Simulation summary

the aqueous Cd–Se oxidation reaction between Br$_2$ and the Cd(OH)(H$_2$O)$_2$–SeH molecular cluster model of CdSe (3 additional explicit water molecules, 1 M etchant, stepwise oxidation) was studied in PBE0-D3(BJ)/SMD//B3LYP-D4 (remark: this method missed its lab check; no saddle was found, so a constrained structure stands in for it; includes the metal's uptake of water; the metal may hold too few waters), where its Gibbs energy of the first transition state relative to the separated reactants (Se-Br forms, 25 °C) equals 6.4 kJ/mol and its Gibbs energy of the third transition state relative to the separated reactants (Se-Br forms, 25 °C) equals -75.3 kJ/mol.
Within ωB97M-V/SMD//B3LYP-D4, the aqueous cleavage of the Si-Sn bond of SiH2(OH)-SnH3 (a cluster model of SiGeSn) by HF2⁻ (3 further explicit waters, etchant at 1 mol/L, associative path) (remark: this method missed its lab check; no saddle was found, so a constrained structure stands in for it) is found to have a Gibbs energy of the first transition state relative to the separated reactants (Si-F forms, 25 °C) of 41.7 kJ/mol.
Within PBE0-D3(BJ)/SMD//B3LYP-D4, aqueous OH⁻ cleaving the Si-Si bond of SiF$_3$-SiH$_2$BH$_3$⁻ (boron-doped Si, cluster model) (associative attack at 1 molar etchant, with 3 more water molecules included explicitly) (remark: this method missed its lab check; no saddle was found, so a constrained structure stands in for it; continuum solvation is poor at so high a charge) is found to have a Gibbs energy of the first transition state relative to the separated reactants (Si-O forms and H transfer, 25 °C) of 41.6 kJ/mol.
Within LC-ωPBE-D3(BJ)/SMD//B3LYP-D4, F⁻-induced Si–O bond scission in the SiO$_2$ model cluster Si(OH)F$_2$-OSiH$_3$ in water (associative attack at 1 molar etchant, with 4 more water molecules included explicitly) (remark: this method missed its lab check; in ωB97M-V/SMD it lies below a neighboring minimum, so is no barrier from that side; the vibrations don't confirm a saddle) is found to have a Gibbs energy of the first transition state relative to the separated reactants (Si-F forms, 25 °C) of 17.3 kJ/mol.
the aqueous cleavage of the Si-H bond of Si-H on the dimer of a nine-atom cage cut from Si(100) and capped with H (a cluster model of silicon) by HF2⁻ with NH4⁺ (extra explicit H2O: 3, etchant: 1 mol/L, preassociated, mechanism: associative) was studied in PBE0-D3(BJ)/SMD//B3LYP-D4 (remark: this method missed its lab check; the vibrations don't confirm a saddle), where its Gibbs energy of the first transition state relative to the separated reactants (Si-F forms and 2 H transfers, 25 °C) equals 87.4 kJ/mol.
the aqueous oxidation of the Si-C bond of Si(OH)F2-CH3 (a cluster model of a low-k organosilicate) by H2O2 (3 further explicit waters, etchant at 1 mol/L, multistep oxidation) was studied in ωB97M-V/C-PCM//B3LYP-D4 (remark: this method missed its lab check; in ωB97M-V/SMD it lies below a neighboring minimum, so is no barrier from that side), where its Gibbs energy of the first transition state relative to the separated reactants (Si-O forms and H transfer, 25 °C) equals 55.4 kJ/mol.
aqueous Al-O scission with the HF/H$_3$O⁺ pair as the etchant (Al(OH)F(H$_2$O)-OAl(OH)$_2$(H$_2$O) cluster for Al$_2$O$_3$) (1 M pre-complexed etchant, +3 explicit H2O, new metal-ligand bond forms first) was studied in LC-ωPBE-D3(BJ)/SMD//B3LYP-D4 (remark: this method missed its lab check; includes the metal's uptake of water; the metal may hold too few waters; forms with a further bridge, which can be much lower, were left out), where its Gibbs energy of the first transition state relative to the separated reactants (Al-F forms, 25 °C) equals -53.8 kJ/mol, its Gibbs energy of the second transition state relative to the separated reactants (Al-O breaks, 25 °C) equals -62.0 kJ/mol and its Gibbs energy of the product complex relative to the separated reactants (25 °C) equals -83.9 kJ/mol.
Within ωB97M-V/C-PCM//B3LYP-D4, Hf–O rupture in Hf(OH)$_3$–OAl(OH)$_2$(H$_2$O) by O–O-retaining H$_2$O$_2$ in aqueous medium (cluster model, doped or mixed HfO$_2$) (with 3 extra explicit water molecules and 1 M etchant, route where the new group first attaches to the metal) (remark: this method missed its lab check; includes the metal's uptake of water; the metal may hold too few waters; forms with a further bridge, which can be much lower, were left out) is found to have a Gibbs energy of the first transition state relative to the separated reactants (Hf-O forms, 25 °C) of -74.6 kJ/mol and a Gibbs energy of the third transition state relative to the separated reactants (3 H transfers, 25 °C) of -72.7 kJ/mol.